DFT results

Crystal & Space group & System & Theory & Result \\
\hline
sodium cadmium iodide NaCdI$_3$ & R-3 & -2% (0001) biaxial strain & PET-OMat-S (machine-learned potential) & E$_{strain}$ 3.034 meV per atom; mean biaxial stress (tension positive) -0.593 GPa \\
hafnium tin platinum selenide HfSnPt$_2$Se$_8$ & P2/m & -0.75% (001) biaxial strain & rev-vdW-DF2 & E$_{strain}$ 1.118 meV per atom; mean biaxial stress (tension positive) -0.973 GPa \\
ruthenium iron phosphide RuFeP$_4$ & P2/m & -1% (001) biaxial strain & DFT (PBEsol) & E$_{strain}$ 4.123 meV per atom; mean biaxial stress (tension positive) -4.990 GPa \\
scandium palladium antimonide ScPd$_6$Sb & P4/mmm & -1.2% (100) biaxial strain & SevenNet-l3i5 (machine-learned potential) & E$_{strain}$ 3.616 meV per atom; mean biaxial stress (tension positive) -2.951 GPa \\
SrPd2AsP3 & Imm2 & +1.6% biaxial strain in the (010) plane & HSE12s & E$_{strain}$ 6.192 meV per atom; mean biaxial stress (tension positive) 2.883 GPa \\
Ta-Ni compound TaNi$_7$ & Fm-3m & uniaxial [110] strain of +3% & EAM (force field) & E$_{strain}$ 6.812 meV per atom; tension-positive uniaxial stress 5.908 GPa \\
tantalum phosphide TaP & I4$_1$md & [110] axis strained by +1.6%, remaining dimensions unchanged & r2SCAN meta-GGA & E$_{strain}$ 5.683 meV per atom; tension-positive uniaxial stress 7.034 GPa \\
C$_4$H$_{10}$N$_2$O$_4$ & Pccn & +2% (010) biaxial strain & r2SCAN+D3(BJ) & E$_{strain}$ 0.569 meV per atom; mean biaxial stress (tension positive) 0.548 GPa \\